Computed values

| crystal | case | theory | remark | result |
|---|---|---|---|---|
| free-standing (011) slab of polar orthorhombic (Pca21) Hf<sub>0.5</sub>Zr<sub>0.5</sub>O<sub>2</sub> with 8 cation layers | polar direction c, Hf/Zr/Hf/Zr plane sequence, per 37 Å² cell the positive face gains 1 Cl⁻ and the negative face an equal number of H⁺ | r2SCAN+rVV10 | not checked against measurements | mean bond length in cation layer 7 (counted from the polarization's positive face) 2.146 Å; mean bond length in cation layer 8 (counted from the polarization's positive face) 2.087 Å |
| free-standing (011) slab of polar orthorhombic (Pca21) HfO<sub>2</sub> with 16 cation layers | polar axis: c, adsorbates: none, face labels: as-cut polarization | r2SCAN+rVV10 | not checked against measurements; the film left that phase as it relaxed, and what it became depends on the search; the phase may yet survive in DFT; a lower form may have been missed | mean bond length in cation layer 7 (counted from the polarization's positive face) 2.114 Å; mean bond length in cation layer 8 (counted from the polarization's positive face) 2.115 Å; mean bond length in cation layer 9 (counted from the polarization's positive face) 2.115 Å; mean bond length in cation layer 10 (counted from the polarization's positive face) 2.114 Å; mean bond length in cation layer 11 (counted from the polarization's positive face) 2.116 Å; mean bond length in cation layer 12 (counted from the polarization's positive face) 2.113 Å |
| free-standing (011) slab of polar orthorhombic (Pca21) ZrO<sub>2</sub> with 8 cation layers | top and bottom surfaces each with 2 adsorbed H<sub>2</sub>O per 38 Å² cell, polar direction c | r2SCAN+rVV10 | not checked against measurements; it may have no barrier to the lower form; only metastable | mean bond length in cation layer 7 (counted from the polarization's positive face) 2.136 Å; mean bond length in cation layer 8 (counted from the polarization's positive face) 2.134 Å |